Computed values

Compound; System; Method; Remark; Result
pair of neutral Br and Sb atoms in vacuum; lowest state found, impact parameter b = 0, vs. Ecm; scalar-relativistic LDA; not checked against measurements; "minimum internuclear distance at a collision energy of 1000 eV 0.675 Å; minimum internuclear distance at a collision energy of 3000 eV 0.4756 Å"
an isolated pair of neutral Be and Cr atoms; lowest electronic state found, head-on collision, by centre-of-mass energy; scalar-relativistic ωB97M-V; not checked against measurements; "minimum internuclear distance at a collision energy of 1 eV 1.768 Å; minimum internuclear distance at a collision energy of 3 eV 1.548 Å; minimum internuclear distance at a collision energy of 10 eV 1.169 Å; minimum internuclear distance at a collision energy of 30 eV 0.898 Å; minimum internuclear distance at a collision energy of 100 eV 0.668 Å; minimum internuclear distance at a collision energy of 300 eV 0.4618 Å"
pair of neutral S and Ca atoms in vacuum; lowest state found, impact parameter b = 0, vs. Ecm; scalar-relativistic LDA; not checked against measurements; "minimum internuclear distance at a collision energy of 1000 eV 0.4481 Å; minimum internuclear distance at a collision energy of 3000 eV 0.2902 Å"
pair of neutral H and Sn atoms in vacuum; lowest state found, impact parameter b = 0, vs. Ecm; scalar-relativistic r2SCAN; not checked against measurements; "minimum internuclear distance at a collision energy of 1000 eV 0.2016 Å; minimum internuclear distance at a collision energy of 3000 eV 0.1079 Å"
an isolated pair of neutral O and Ga atoms; lowest electronic state found, head-on collision, by centre-of-mass energy; scalar-relativistic LDA; not checked against measurements; "minimum internuclear distance at a collision energy of 1 eV 1.260 Å; minimum internuclear distance at a collision energy of 3 eV 1.224 Å; minimum internuclear distance at a collision energy of 10 eV 1.134 Å; minimum internuclear distance at a collision energy of 30 eV 0.993 Å; minimum internuclear distance at a collision energy of 100 eV 0.783 Å; minimum internuclear distance at a collision energy of 300 eV 0.577 Å"
pair of neutral He and Sc atoms in vacuum; lowest state found, impact parameter b = 0, vs. Ecm; scalar-relativistic PBE0; not checked against measurements; "minimum internuclear distance at a collision energy of 1 eV 1.722 Å; minimum internuclear distance at a collision energy of 3 eV 1.404 Å; minimum internuclear distance at a collision energy of 10 eV 1.111 Å; minimum internuclear distance at a collision energy of 30 eV 0.833 Å; minimum internuclear distance at a collision energy of 100 eV 0.551 Å; minimum internuclear distance at a collision energy of 300 eV 0.3664 Å"
pair of neutral Ar and Nb atoms in vacuum; lowest state found, impact parameter b = 0, vs. Ecm; scalar-relativistic ωB97M-V; not checked against measurements; "minimum internuclear distance at a collision energy of 1 eV 2.190 Å; minimum internuclear distance at a collision energy of 3 eV 1.956 Å; minimum internuclear distance at a collision energy of 10 eV 1.663 Å; minimum internuclear distance at a collision energy of 30 eV 1.372 Å; minimum internuclear distance at a collision energy of 100 eV 1.062 Å; minimum internuclear distance at a collision energy of 300 eV 0.808 Å"
pair of neutral Cr and In atoms in vacuum; lowest state found, impact parameter b = 0, vs. Ecm; scalar-relativistic LDA; not checked against measurements; "minimum internuclear distance at a collision energy of 1000 eV 0.606 Å; minimum internuclear distance at a collision energy of 3000 eV 0.4264 Å"
pair of neutral S and Zn atoms in vacuum; lowest state found, impact parameter b = 0, vs. Ecm; scalar-relativistic Hartree-Fock; not checked against measurements; "minimum internuclear distance at a collision energy of 1 eV 1.817 Å; minimum internuclear distance at a collision energy of 3 eV 1.664 Å; minimum internuclear distance at a collision energy of 10 eV 1.435 Å; minimum internuclear distance at a collision energy of 30 eV 1.188 Å; minimum internuclear distance at a collision energy of 100 eV 0.906 Å; minimum internuclear distance at a collision energy of 300 eV 0.694 Å"
pair of neutral P and Ga atoms in vacuum; lowest state found, impact parameter b = 0, vs. Ecm; scalar-relativistic PBE0; not checked against measurements; "minimum internuclear distance at a collision energy of 1 eV 1.708 Å; minimum internuclear distance at a collision energy of 3 eV 1.600 Å; minimum internuclear distance at a collision energy of 10 eV 1.414 Å; minimum internuclear distance at a collision energy of 30 eV 1.184 Å; minimum internuclear distance at a collision energy of 100 eV 0.908 Å; minimum internuclear distance at a collision energy of 300 eV 0.694 Å"
pair of neutral Al atoms in vacuum; lowest state found, impact parameter b = 0, vs. Ecm; scalar-relativistic PBE0; not checked against measurements; "minimum internuclear distance at a collision energy of 1000 eV 0.3667 Å; minimum internuclear distance at a collision energy of 3000 eV 0.2256 Å"
pair of neutral Cu and Pb atoms in vacuum; lowest state found, impact parameter b = 0, vs. Ecm; scalar-relativistic Hartree-Fock; not checked against measurements; "minimum internuclear distance at a collision energy of 1000 eV 0.673 Å; minimum internuclear distance at a collision energy of 3000 eV 0.4954 Å"
pair of neutral Tl and Pb atoms in vacuum; lowest state found, impact parameter b = 0, vs. Ecm; scalar-relativistic ωB97M-V; "not checked against measurements; lacks spin-orbit coupling, which matters here"; "minimum internuclear distance at a collision energy of 1 eV 2.242 Å; minimum internuclear distance at a collision energy of 3 eV 2.103 Å; minimum internuclear distance at a collision energy of 10 eV 1.867 Å; minimum internuclear distance at a collision energy of 30 eV 1.619 Å; minimum internuclear distance at a collision energy of 100 eV 1.338 Å"
pair of neutral Ne and S atoms in vacuum; lowest state found, impact parameter b = 0, vs. Ecm; scalar-relativistic r2SCAN; not checked against measurements; "minimum internuclear distance at a collision energy of 1000 eV 0.3581 Å; minimum internuclear distance at a collision energy of 3000 eV 0.220 Å"
pair of neutral S and Os atoms in vacuum; lowest state found, impact parameter b = 0, vs. Ecm; scalar-relativistic Hartree-Fock; "not checked against measurements; lacks spin-orbit coupling, which matters here"; "minimum internuclear distance at a collision energy of 1 eV 1.768 Å; minimum internuclear distance at a collision energy of 3 eV 1.685 Å; minimum internuclear distance at a collision energy of 10 eV 1.524 Å; minimum internuclear distance at a collision energy of 30 eV 1.311 Å; minimum internuclear distance at a collision energy of 100 eV 1.055 Å"
pair of neutral Fe and Re atoms in vacuum; lowest state found, impact parameter b = 0, vs. Ecm; scalar-relativistic CCSD(T); "not checked against measurements; lacks spin-orbit coupling, which matters here; less sure, as one determinant describes the pair poorly"; "minimum internuclear distance at a collision energy of 1 eV 1.884 Å; minimum internuclear distance at a collision energy of 3 eV 1.681 Å"
an isolated pair of neutral Rh and Ir atoms; lowest electronic state found, head-on collision, by centre-of-mass energy; scalar-relativistic PBE0; not checked against measurements; "minimum internuclear distance at a collision energy of 300 eV 0.959 Å; minimum internuclear distance at a collision energy of 1000 eV 0.732 Å; minimum internuclear distance at a collision energy of 3000 eV 0.538 Å"
pair of neutral B and Rh atoms in vacuum; lowest state found, impact parameter b = 0, vs. Ecm; scalar-relativistic MP2; not checked against measurements; "minimum internuclear distance at a collision energy of 1000 eV 0.3822 Å; minimum internuclear distance at a collision energy of 3000 eV 0.2428 Å"
pair of neutral Sr and Bi atoms in vacuum; lowest state found, impact parameter b = 0, vs. Ecm; scalar-relativistic ωB97M-V; "not checked against measurements; lacks spin-orbit coupling, which matters here"; "minimum internuclear distance at a collision energy of 1 eV 2.441 Å; minimum internuclear distance at a collision energy of 3 eV 2.228 Å; minimum internuclear distance at a collision energy of 10 eV 1.925 Å; minimum internuclear distance at a collision energy of 30 eV 1.617 Å; minimum internuclear distance at a collision energy of 100 eV 1.281 Å"
pair of neutral S and K atoms in vacuum; lowest state found, impact parameter b = 0, vs. Ecm; scalar-relativistic CCSD(T); not checked against measurements; "minimum internuclear distance at a collision energy of 1 eV 1.922 Å; minimum internuclear distance at a collision energy of 3 eV 1.793 Å; minimum internuclear distance at a collision energy of 10 eV 1.537 Å; minimum internuclear distance at a collision energy of 30 eV 1.239 Å; minimum internuclear distance at a collision energy of 100 eV 0.961 Å; minimum internuclear distance at a collision energy of 300 eV 0.696 Å"
pair of neutral Si and Te atoms in vacuum; lowest state found, impact parameter b = 0, vs. Ecm; scalar-relativistic Hartree-Fock; not checked against measurements; "minimum internuclear distance at a collision energy of 1000 eV 0.559 Å; minimum internuclear distance at a collision energy of 3000 eV 0.3757 Å"
an isolated pair of neutral Ni and Kr atoms; lowest electronic state found, head-on collision, by centre-of-mass energy; scalar-relativistic LDA; not checked against measurements; "minimum internuclear distance at a collision energy of 1 eV 1.765 Å; minimum internuclear distance at a collision energy of 3 eV 1.645 Å; minimum internuclear distance at a collision energy of 10 eV 1.459 Å; minimum internuclear distance at a collision energy of 30 eV 1.249 Å; minimum internuclear distance at a collision energy of 100 eV 1.003 Å; minimum internuclear distance at a collision energy of 300 eV 0.797 Å"
pair of neutral Na and P atoms in vacuum; lowest state found, impact parameter b = 0, vs. Ecm; scalar-relativistic LDA; not checked against measurements; "minimum internuclear distance at a collision energy of 1000 eV 0.362 Å; minimum internuclear distance at a collision energy of 3000 eV 0.2228 Å"
pair of neutral O and Bi atoms in vacuum; lowest state found, impact parameter b = 0, vs. Ecm; scalar-relativistic MP2; "not checked against measurements; lacks spin-orbit coupling, which matters here"; "minimum internuclear distance at a collision energy of 1 eV 1.524 Å; minimum internuclear distance at a collision energy of 3 eV 1.474 Å; minimum internuclear distance at a collision energy of 10 eV 1.362 Å; minimum internuclear distance at a collision energy of 30 eV 1.198 Å; minimum internuclear distance at a collision energy of 100 eV 0.962 Å"
pair of neutral He and Cl atoms in vacuum; lowest state found, impact parameter b = 0, vs. Ecm; scalar-relativistic ωB97M-V; not checked against measurements; "minimum internuclear distance at a collision energy of 1 eV 1.713 Å; minimum internuclear distance at a collision energy of 3 eV 1.405 Å; minimum internuclear distance at a collision energy of 10 eV 1.053 Å; minimum internuclear distance at a collision energy of 30 eV 0.760 Å; minimum internuclear distance at a collision energy of 100 eV 0.531 Å; minimum internuclear distance at a collision energy of 300 eV 0.3494 Å"
an isolated pair of neutral Sc and W atoms; lowest electronic state found, head-on collision, by centre-of-mass energy; scalar-relativistic PBE0; "not checked against measurements; lacks spin-orbit coupling, which matters here"; "minimum internuclear distance at a collision energy of 1 eV 1.732 Å; minimum internuclear distance at a collision energy of 3 eV 1.649 Å; minimum internuclear distance at a collision energy of 10 eV 1.495 Å; minimum internuclear distance at a collision energy of 30 eV 1.302 Å; minimum internuclear distance at a collision energy of 100 eV 1.059 Å"
pair of neutral Ga and Se atoms in vacuum; lowest state found, impact parameter b = 0, vs. Ecm; scalar-relativistic ωB97M-V; not checked against measurements; "minimum internuclear distance at a collision energy of 1000 eV 0.588 Å; minimum internuclear distance at a collision energy of 3000 eV 0.4094 Å"
pair of neutral Fe and Zr atoms in vacuum; lowest state found, impact parameter b = 0, vs. Ecm; scalar-relativistic r2SCAN; "not checked against measurements; r2SCAN's free Zr atom has a configuration that isn't the lowest in CCSD(T)"; "minimum internuclear distance at a collision energy of 1 eV 1.511 Å; minimum internuclear distance at a collision energy of 3 eV 1.459 Å; minimum internuclear distance at a collision energy of 10 eV 1.349 Å; minimum internuclear distance at a collision energy of 30 eV 1.197 Å; minimum internuclear distance at a collision energy of 100 eV 0.988 Å"
pair of neutral P and Lu atoms in vacuum; lowest state found, impact parameter b = 0, vs. Ecm; scalar-relativistic PBE0; not checked against measurements; "minimum internuclear distance at a collision energy of 1000 eV 0.565 Å; minimum internuclear distance at a collision energy of 3000 eV 0.3964 Å"
pair of neutral Ne and Sr atoms in vacuum; lowest state found, impact parameter b = 0, vs. Ecm; scalar-relativistic PBE0; not checked against measurements; "minimum internuclear distance at a collision energy of 1 eV 2.110 Å; minimum internuclear distance at a collision energy of 3 eV 1.813 Å; minimum internuclear distance at a collision energy of 10 eV 1.508 Å; minimum internuclear distance at a collision energy of 30 eV 1.220 Å; minimum internuclear distance at a collision energy of 100 eV 0.910 Å; minimum internuclear distance at a collision energy of 300 eV 0.683 Å"
pair of neutral N and Pb atoms in vacuum; lowest state found, impact parameter b = 0, vs. Ecm; scalar-relativistic CCSD(T); not checked against measurements; "minimum internuclear distance at a collision energy of 1000 eV 0.4874 Å; minimum internuclear distance at a collision energy of 3000 eV 0.325 Å"
pair of neutral Si and Sr atoms in vacuum; lowest state found, impact parameter b = 0, vs. Ecm; scalar-relativistic PBE0; not checked against measurements; "minimum internuclear distance at a collision energy of 1 eV 2.129 Å; minimum internuclear distance at a collision energy of 3 eV 1.919 Å; minimum internuclear distance at a collision energy of 10 eV 1.611 Å; minimum internuclear distance at a collision energy of 30 eV 1.334 Å; minimum internuclear distance at a collision energy of 100 eV 1.036 Å; minimum internuclear distance at a collision energy of 300 eV 0.750 Å"